Computed values

formula, method, separation work [J m-2], shortest interatomic distance across the interface [angstrom], contact potential difference Φ(Nb2Se) − Φ(W) [eV]
"Nb2Se(100)/α-W(110) interface, coincidence cell 2", r2SCAN+rVV10, 3.20, 2.55, -0.952